1. Ga2SeS in #187: PET-OMat-S+D3(BJ) (machine-learned potential) wavenumber of the lowest-lying optical phonon at the Brillouin zone centre (negative if imaginary) 20.44 1/cm